Compound  Symmetry  System  Method  Remark  Result
isolated Fe adatom at the B-type step (triangular microfacet) on Ag(111)  -  -  RPBE  the same calculation in r2SCAN+rVV10 missed its lab check on barriers  upper-terrace diffusion barrier (hopping) 0.059 eV; energy barrier for hops parallel to the step, at its lower edge 0.324 eV; Ea for step descent by hopping (initial state at the upper step edge) 0.413 eV; ES barrier for descent by hopping, E_saddle(step) − E_saddle(terrace) 0.352 eV; Eex for descent of the step (from the upper edge) 0.072 eV; Ehrlich–Schwöbel barrier via atomic exchange (saddle-point energy at the step minus that on the terrace) 0.011 eV
vapor-phase conversion of RuHF4 and BH3 into RuH2F3 and BH2F by exchange of ligands  -  -  transition-state theory with Eckart tunneling on PBE0-D3(BJ)//ωB97X-D3(BJ) (ωB97X-V for some structures)  not checked against measurements; in ωB97M-V at 300 °C it's limited by collisions, so only an upper bound; a lower saddle may exist; needs a change of spin, so may be far slower; overstated, as the saddle lies below the reactants; a path in another spin may be far faster  lg(k/cm³ molecule⁻¹ s⁻¹) for reaction on the quartet spin surface at 100 °C and p → ∞ -9.2; lg(k/cm³ molecule⁻¹ s⁻¹) for reaction on the quartet spin surface at 200 °C and p → ∞ -9.4; lg(k/cm³ molecule⁻¹ s⁻¹) for reaction on the quartet spin surface at 300 °C and p → ∞ -9.7; lg(k/cm³ molecule⁻¹ s⁻¹) for reaction on the quartet spin surface at 400 °C and p → ∞ -10.0
wurtzite GaN  P63mc  Ca on Ga's site next to interstitial F, charge -1, spin 1/2, about C1 symmetry, nucleus: Ga with 4 N at 1.89 to 1.94 Å, 1.89 Å from the atom with the most spin  DD-PBE0 on HSE06 geometries  the isotropic part lacks core polarization  isotropic hyperfine parameter a(⁶⁹Ga) -118 MHz; ⁶⁹Ga anisotropic hyperfine parameter b (A∥ = a + 2b) 5.60 MHz
N-vacancy defect near the interface of pseudomorphically strained Al0.5Ga0.5N on GaN(0001)  -  1.6 Å into the GaN from interface 1, the Ga face, (0001), of GaN against Al0.5Ga0.5N, total charge +2, reaction: H in the N vacancy → the vacancy + H on a nearby anion  HSE06  one path at one site in one model; not checked against measurements  forward reaction barrier 2.34 eV; reverse activation energy 1.01 eV; reaction energy 1.33 eV
2×1-reconstructed Ge(100) with OH and H sharing each dimer and no alternation of the OH side along the row  -  reaction O-H* + Sn(NMe2)4 → O-Sn(NMe2)3* + HNMe2 (first ligand exchange), 1.28 nm² cell  RPBE//r²SCAN+rVV10  not checked against measurements  reactant adsorption energy (negative if bound) 0.55 eV; energy of the separated products relative to the separated reactants -0.23 eV; E(separated products, best site found) − E(separated reactants) -0.40 eV; reaction energy from separated reactants to adsorbed products, before desorption 0.49 eV; product desorption energy -0.73 eV
clean anatase TiO2(101) surface  -  surface Ti atom (bonded to 5 O, and to N of the adsorbate; 0.7 Å below the adsorbate-free surface's top heavy atom; one of 2 alike) beside intact adsorbed SiH(NMe2)3, coverage 0.86 per nm²  r²SCAN on r²SCAN+rVV10 geometries  at best metastable, as a reacted form is lower  Ti Bader charge (ground state) 2.29 e
amorphous InGaZnO4 generated with a cooling rate of 3 K/ps  -  Ga atom (bonded to 4 O; 3.21 Å from the defect) at an O vacancy holding one H (charge +1; as H on metal; the missing O was bonded to 2 In and 2 Zn; nearest metals Zn at 1.9 Å, In at 2.0 Å, Zn at 2.3 Å, In at 2.4 Å and Ga at 3.4 Å)  LAK on r²SCAN geometries  such values missed their lab check; a learned potential made the glass  quadrupole interaction constant C_Q of the ⁷¹Ga nucleus -13.0 MHz
monoclinic HfO2  -  Lu(Hf)–F(O) center, charge -1, spin 1/2, on the O site with 3 Hf at a mean 2.08 Å, about C1 symmetry, nucleus: O with 4 Hf at 2.12 to 2.29 Å, 2.13 Å from the atom with the most spin  DD-PBE0 on HSE06 geometries  -  ¹⁷O isotropic hyperfine coupling constant -4.14 MHz; ¹⁷O anisotropic HFCC A_aniso (A∥ = A_iso + 2A_aniso) -7.12 MHz; ¹⁷O quadrupolar coupling constant CQ 0.37 MHz; atomic spin population (Voronoi partitioning) 0.089 electrons
WO3 in non-crystalline form  -  reaction W-O + HF → W-F + H-O of one molecule with one W-O bond, at one 1.69 Å bond picked as typical, with the attacked W bonded to 6 O, and the leaving O to 1 W, in the product  r²SCAN+rVV10  a learned potential made the glass; its cells are open ones, with large voids; the attacked bond doesn't fully break  atoms-in-molecules (AIM) charge on the W undergoing attack 3.12 e; leaving O Bader charge -1.10 e; q_Bader(F of the molecule) -0.60 e; partial charge (Bader) on the transferred H 0.66 e
Ru(0001) (clean surface)  -  O atom (in C5O5W; bonded to C; one of 3 alike) of the adsorbed product of the step W(CO)6 → W(CO)5* + CO*, coverage 0.99 per nm²  r²SCAN ΔSCF on r²SCAN+rVV10 geometries  its lab check passed, but had no case like this; the product may have lower forms; a charge-transfer final state, so the main line may lie higher  O 1s BE (vs. EF, one-point calibration to experiment) 532.47 eV
a Ge dangling bond (backed by two Ge and one O) with added SH near the interface of Al2O3 on Ge(001)  -  0.8 Å into the Ge from interface 1, the upper (001) face of Ge against Al2O3  HSE06  one site in one model; the site was built around H, so may be tight; a lower structure may be missing; not checked against measurements  passivation reaction energy (negative if exothermic) exchanging atoms with orthorhombic S8 and H2 molecules (Fermi level at mid-gap of Ge) -0.84 eV; ΔE_pass (from H2S, 1/2 H2 released, EF at Ge midgap, negative if exothermic) -0.41 eV
reaction TiCpCl3* → TiCpCl2* + Cl* on Si-terminated C54-TiSi2(111) precovered with 7.3 CH3 per nm²  -  1.36 nm² cell  harmonic transition-state theory on rev-vdW-DF2  this method missed its lab check on clean surfaces' barriers; the surface itself rearranges; the layer rearranges into a lower form than its reference; the barrier may be too high, as the path starts above the reactants' lowest state; counts from the reactant's rearranged layer; the top may be too high, as its layer is in a higher form than the reactant's; may include a further rebuilding of the surface; may be too fast, as any rise to the separated fragments isn't counted  log10 kf(200 °C) in s⁻¹ -0.1; log10 kf(300 °C) in s⁻¹ 2.0; log10 kf(400 °C) in s⁻¹ 3.6
4H-CSi  #186  Ca(C) center, 4H polytype, hexagonal (h) C site, charge +3, 1 unpaired electron, Ca relaxed off the site  PBEsol  rough, as its electronic state depends on the k-points  distance r(Ca–Si) to the 2 nearest Si atoms adjacent to Ca or to its site before relaxation 2.37 Å; longitudinal force constant between Ca and each of the 2 nearest Si atoms neighboring it or its starting site 12.2 eV/Å²; distance r(Ca–C) to the 2 nearest C atoms adjacent to Ca or to its site before relaxation 2.51 Å; longitudinal force constant between Ca and each of the 2 nearest C atoms neighboring it or its starting site 2.1 eV/Å²; Ca–C distance (3rd to 4th nearest C among the neighbors of Ca and of its initial site) 2.53 Å; Ca–C bond-stretching force constant (3rd to 4th closest C atoms among the neighbours of Ca and of its original site) 1.9 eV/Å²
a single Ni adatom at a close-packed step of Rh(100)  -  -  RPBE  the same calculation in r2SCAN+rVV10 missed its lab check on barriers  upper-terrace diffusion barrier (hopping) 0.748 eV; energy barrier for hops parallel to the step, at its lower edge 0.595 eV; Ea for step descent by hopping (initial state at the upper step edge) 0.955 eV; ES barrier for descent by hopping, E_saddle(step) − E_saddle(terrace) 0.258 eV; Eex for descent of the step (from the upper edge) 1.022 eV; Ehrlich–Schwöbel barrier via atomic exchange (saddle-point energy at the step minus that on the terrace) 0.325 eV
Ru on the Cu site at the CSL interface between Al-terminated θ-CuAl2(001) and N-terminated TaN(0001) in the WC structure  -  substituting on the most open Cu site, one solute atom per 1.08 nm², matched at 3:15 surface cells, rotated by 15°, TaN strained by 0.1% and -3.7%  r2SCAN  not checked against measurements; an idealized interface, with no sites tried inside the TaN  segregation energy relative to a substitutional site in bulk CuAl2 (negative = favorable segregation) 0.25 eV
Al2O3(1-102) (α phase, clean surface)  -  ordered monolayer of the alcohol C10H5F17O (R-OH → RO* + H*, R = 1H,1H,2H,2H-perfluorodecyl, H* on a surface anion), 2.05 molecules per nm², 1 per cell  optB88-vdW on rev-vdW-DF2 geometries  not checked against measurements  per-molecule reaction energy ΔEr (from the uncoated surface and gaseous reactant, ΔEr < 0 favorable) -3.20 eV
splitting of SiH(CH3)3* into SiH(CH3)2* and CH3* on the (110) face of molybdenum with preadsorbed silicon at 10.7 × 10¹⁴ cm⁻²  -  1.12 nm² cell  harmonic transition-state theory on optB88-vdW//rev-vdW-DF2  the same calculation in rev-vdW-DF2 missed its lab check on clean surfaces' barriers; may be too fast, as any rise to the separated fragments isn't counted  log10 kf(200 °C) in s⁻¹ -2.5; log10 kf(300 °C) in s⁻¹ 0.0; log10 kf(400 °C) in s⁻¹ 1.8; log10 of the reaction probability per incident gas molecule at 300 °C -11.0
adsorbate-free, TiO2-terminated (001) slab of tetragonal SrTiO3  -  etch step PF3(g) → F (on 1 Ti) + PF2 (on 1 O and 1 Ti) (PF3 breaking its P-F bond), 1.21 nm² cell  r²SCAN+rVV10  -  fluorine-phosphorus distance in the transition-state geometry, for the bond that breaks 1.68 Å; minimum possible magnitude of the TS imaginary frequency 81 cm-1
α-cristobalite SiO2(101) at a hydroxyl coverage of 4.9 nm⁻² (one OH per silanol Si)  -  reaction Mg-O-H* + GaMe3 → Mg-O-GaMe2* + CH4 (next cycle's ligand exchange; following O-H* + MgCp2 → O-Mg(C5H5)* + CpH and then O-Mg(C5H5)* + H2O → O-Mg(OH)* + CpH; the grafted Mg is bonded to two O and one OH of the surface), 1.63 nm² cell  r²SCAN+rVV10  the starting surface has a lower form  saddle-point distance R(H···C) of the bond formed in the reaction 1.43 Å; saddle-point distance R(Ga···O) of the bond formed in the reaction 1.99 Å; saddle-point distance R(O···H) of the bond broken in the reaction 1.23 Å; saddle-point distance R(Ga···C) of the bond broken in the reaction 2.23 Å; lower bound on the magnitude of the TS imaginary frequency 1290 cm-1
CH3CH(CH3)NCHCHNC(CH2)CH3* dissociation to CH3CH(CH3)NCH* and CH3C(CH2)NCH* on the mixed Ni/Si termination of NiSi(010) (b < a < c setting)  -  -  harmonic transition-state theory on rev-vdW-DF2  this method missed its lab check on barriers; the saddle has no imaginary mode on a rigid slab  log10 kf(200 °C) in s⁻¹ -1.0; log10 kf(300 °C) in s⁻¹ 1.5; log10 kf(400 °C) in s⁻¹ 3.2; log10 of the site-normalized backward rate constant in s⁻¹ at unit coverages, 300 °C 0.0; log10 of the reaction probability per incident gas molecule at 300 °C 0.0
nickel silicide Ni3Si  #221  Rh(i) center  PBEsol on r²SCAN geometries  not checked against measurements; it pushes an atom of Ni off its site  E_sol(Rh) vs. bulk Rh 3.76 eV
short-circuited metal-ferroelectric-metal capacitor with (001)-oriented Pca21 Hf0.5Zr0.5O2 and RuAl(110) electrodes  -  8 cation planes thick, ordered alloy, CsCl-type RuAl strained to fit the film, abrupt single-domain model, polarization counted from cubic fluorite, with 1/2 H added for each outermost cation at its top interface, polarized away from the top interface, at the interface that the polarization points toward  r²SCAN+rVV10  not checked against measurements; the film reconstructed here  interfacial O–Al contact density (O in the film, Al in the electrode) 5.0 per nm²; length of the shortest contact between oxygen in the film and aluminum in the electrode 1.83 Å; average contact length d_avg from oxygen in the film to aluminum in the electrode 1.91 Å; interfacial O–Ru contact density (O in the film, Ru in the electrode) 6.3 per nm²; length of the shortest contact between oxygen in the film and ruthenium in the electrode 2.17 Å; average contact length d_avg from oxygen in the film to ruthenium in the electrode 2.30 Å
bare ZnO(10-10) in the wurtzite structure  -  ordered monolayer of the phosphonic acid C12H24F3O3P (R-PO(OH)2 → RPO3H* + H*, R = 12,12,12-trifluorododecyl, H* on a surface anion), 2.98 molecules per nm², 1 per cell  rev-vdW-DF2  not checked against measurements  per-molecule reaction energy ΔEr (from the uncoated surface and gaseous reactant, ΔEr < 0 favorable) -4.12 eV; area-normalized reaction energy with respect to the uncoated substrate and the vapor (negative values favorable) -12.3 eV/nm²
amorphous Ga-Zn oxide (Ga:Zn = 1:1)  -  O atom (neighbours Ga at 1.91 Å (which has 4 O), Zn at 1.92 Å (4 O), Zn at 1.98 Å (4 O), Zn at 2.17 Å (4 O); 3.84 Å from the defect) at an O vacancy (charge 0; the missing O was bonded to 2 Ga and 1 Zn; nearest metals Ga at 1.5 Å, Ga at 1.7 Å, Ga at 3.5 Å, Ga at 3.6 Å and Zn at 3.6 Å)  LAK with a full core hole on r²SCAN geometries  such values missed their lab check; a learned potential made the glass; includes a lasting rearrangement of the glass  O K-edge XANES onset shift (same atom, with defect minus without) 0.55 eV; shift of the intensity-weighted mean energy of the O K-edge absorption vs. the same atom with the defect absent -0.01 eV
gaseous AlH3(py)  -  name: trihydrido(pyridine)aluminium  binary-encounter-Bethe (BEB) theory on G0W0 levels//ωB97X-D3(BJ)  this method missed its lab check  peak value of the total electron ionisation cross-section Q_ion 17.2 Å²
aluminum arsenide AlAs  #216  in tension along [221], other stresses relaxed  r2SCAN  -  lateral strain in the [1-10] direction at 15% elongation -0.4 %; lateral strain in the [1-10] direction at 17.5% elongation -0.4 %; lateral strain in the [1-10] direction at 20% elongation -0.3 %; lateral strain in the [1-10] direction at 22.5% elongation -0.3 %
single adatom of Fe at a step of type A (square microfacet) on Pd(111)  -  -  transition-state theory on r²SCAN+rVV10 with PBEsol's prefactor  this method missed its lab check on barriers; the adatom is metastable, as it's lower once it enters or rearranges the surface; the slab's magnetism may be an artefact; the prefactor is assumed, and may be tenfold off; only a scale, as the barrier is under 3 kT  push-out rate per path for descending the step at 100 °C 2.6e+11 s⁻¹; push-out rate per path for descending the step at 250 °C 5.4e+11 s⁻¹; push-out rate per path for descending the step at 400 °C 8e+11 s⁻¹
NH2/OH/NH-terminated a-Si2N2O (1.7, 3.4 and 3.4 groups/nm², respectively)  -  etch step (*O)Si(OH)3 + H2O(g) + H2O(g) → *OH + H2O(g) + Si(OH)4(g) (H2O breaking the last Si-O back bond, with a second H2O as the proton's relay; once the site has reacted with 2 H2O), at the Si that starts bonded to O at 1.62, O at 1.63, O at 1.63 and O at 1.68 Å, whose 1.68 Å bond breaks, 1.18 nm² cell  rev-vdW-DF2//r²SCAN+rVV10  r2SCAN+rVV10 missed its lab check on barriers; a higher saddle may lie on the way; its edge-sharing tetrahedra may be unusually reactive; one patch of a glass that a learned potential made; one site of one small amorphous model; the saddle covers only a later part of the step; the surface is metastable, as it has a lower form  activation energy from the adsorbed state 1.35 eV; transition-state energy relative to the separated reactants -0.08 eV
short-circuited Ag(110)/Hf0.5Zr0.5O2(001)/Ag(110) capacitor with a polar Pca2_1 film  -  8 cation planes thick, ordered alloy, fcc Ag strained to fit the film, abrupt single-domain model, polarization counted from cubic fluorite  r²SCAN+rVV10  not checked against measurements; the electrode is strained by up to 6.8%; an electrode reconstructed  out-of-plane internal field E_int in the film (positive if parallel to the polarization) -2.7 MV/cm
substrate-free Hf0.5Zr0.5O2 film with a thickness of 6 cation layers, cut parallel to the (010) plane of the polar Pca21 crystal  -  polar axis c, Hf and Zr in alternate planes, 2×1 cell, bare, doped with 1 Ge for Hf per 53 Å² cell, dopants in the middle layers  r²SCAN on r²SCAN+rVV10 geometries  not checked against measurements  dopant solution energy (source: rutile GeO2, sink: monoclinic HfO2) 0.284 eV per Ge; magnitude of the doping-induced change in the vacuum-level step 0.24 eV
diffusion of the B interstitial or interstitialcy along the Σ5 (310)[001] symmetric tilt grain boundary in diamond-cubic Si  -  charge 0  r2SCAN  not checked against measurements; a filled level lies in the conduction band, so the defect's own charge may not be the cell's  lowest activation energy for migration along the boundary minus that in the bulk 0.51 eV; migration barrier in the easiest direction minus the bulk's, plus the segregation energy -0.54 eV
interstitial tin impurity in amorphous hydrogenated silicon-rich nitride (SiN:H, 13% H)  -  charge 0, mean over cells  r2SCAN  the glass is a bond-switching model  M_tot at the migration TS 0.0 Bohr magnetons; nearest-neighbour distance of Sn at the migration saddle point 2.22 Å; E_strain of the glass (transition state of migration) 6.28 eV